Calculated properties

Q: What does PET-MAD-S 1.6 (machine-learned potential) give for Li2RaSiS4 in I-42m?
A: The shear modulus (Hill average) is 15.72 GPa, the Young's modulus (Hill average) is 42.18 GPa, the elastic constant C11 is 66.68 GPa, the elastic constant C12 is 35.80 GPa, the elastic constant C13 is 33.21 GPa and the elastic constant C33 is 63.06 GPa.

Q: What does PET-OMAD-S (machine-learned potential) give for PtCu6 in R-3?
A: The shear modulus (Hill average) is 47.62 GPa, the Young's modulus (Hill average) is 130.1 GPa, the elastic constant C11 is 249.1 GPa, the elastic constant C12 is 126.9 GPa, the elastic constant C13 is 108.9 GPa and the elastic constant C33 is 267.3 GPa.

Q: What does GFN1-xTB (tight binding) give for Ga6NP3As2 in Pm?
A: The shear modulus (Hill average) is 35.35 GPa, the Young's modulus (Hill average) is 90.07 GPa, the Poisson's ratio (Hill average) is 0.274, the Vickers hardness (empirical estimate) is 5.338 GPa, the longitudinal speed of sound in a polycrystal is 5.084 km/s and the transverse speed of sound in a polycrystal is 2.836 km/s.

Task: estimate the PET-OMat-S (machine-learned potential) result for TiCr6P4 in P-6m2.
Answer: shear modulus (Hill average) 88.65 GPa, Young's modulus (Hill average) 229.2 GPa, elastic constant C11 299.0 GPa, elastic constant C12 173.1 GPa, elastic constant C13 124.7 GPa and elastic constant C33 242.3 GPa

Task: estimate the DFT-PBEsol result for KCdBiCl6 in P312.
Answer: shear modulus (Hill average) 5.63 GPa, Young's modulus (Hill average) 14.93 GPa, elastic constant C11 30.81 GPa, elastic constant C12 17.66 GPa and elastic constant C13 10.09 GPa

Q: What does DFT-r2SCAN give for CsFeI2Br in C2/m?
A: The shear modulus (Hill average) is 3.54 GPa, the Young's modulus (Hill average) is 9.22 GPa, the highest zone-centre vibration of the computed cell is 244.7 cm⁻¹, the largest spin moment on one atom is 3.481 μB, the Poisson's ratio (Hill average) is 0.303 and the longitudinal speed of sound in a polycrystal is 1.752 km/s.

Task: estimate the PET-OMat-S (machine-learned potential) result for VIr2 in I4_1/amd.
Answer: shear modulus (Hill average) 147.6 GPa, Young's modulus (Hill average) 378.6 GPa, elastic constant C11 450.4 GPa, elastic constant C12 224.0 GPa, elastic constant C13 203.4 GPa and elastic constant C33 452.9 GPa

Task: estimate the MACE-MPA-0 (machine-learned potential) result for HfTaVC2 in R3m.
Answer: shear modulus (Hill average) 95.52 GPa, Young's modulus (Hill average) 250.4 GPa, elastic constant C11 400.9 GPa, elastic constant C12 119.0 GPa, elastic constant C13 141.8 GPa and elastic constant C33 380.0 GPa

Q: What does PET-OMat-S (machine-learned potential) give for CuAgHgSiS4 in Pc?
A: The shear modulus (Hill average) is 21.38 GPa, the Young's modulus (Hill average) is 57.48 GPa, the highest zone-centre vibration of the computed cell is 485.8 cm⁻¹, the energy of mixing from Cu2HgSiS4 and Ag2HgSiS4 in the Pmn21 structure is 3.537 meV/atom, the Poisson's ratio (Hill average) is 0.344 and the longitudinal speed of sound in a polycrystal is 4.176 km/s.

Task: estimate the MACE-MPA-0 (machine-learned potential) result for Ti4Ni2Al5 in P2/m (remark: doubtful: it relaxed to a cell whose proportions differ from the given one's by over 8%).
Answer: shear modulus (Hill average) 54.08 GPa, Young's modulus (Hill average) 139.9 GPa, highest zone-centre vibration of the computed cell 357.2 cm⁻¹, Poisson's ratio (Hill average) 0.294, longitudinal speed of sound in a polycrystal 6.472 km/s and transverse speed of sound in a polycrystal 3.498 km/s

Task: estimate the PET-OMat-S (machine-learned potential) result for InSnBi in F-43m.
Answer: shear modulus (Hill average) 9.54 GPa, Young's modulus (Hill average) 26.55 GPa, elastic constant C11 55.28 GPa, elastic constant C12 33.57 GPa, elastic constant C44 8.75 GPa and Poisson's ratio (Hill average) 0.392

Task: estimate the MACE-MPA-0 (machine-learned potential) result for Ba2Ir3O8 in C2/m.
Answer: shear modulus (Hill average) 25.80 GPa, Young's modulus (Hill average) 71.31 GPa, Poisson's ratio (Hill average) 0.382, longitudinal speed of sound in a polycrystal 4.108 km/s, transverse speed of sound in a polycrystal 1.796 km/s and elastic Debye temperature 241.4 K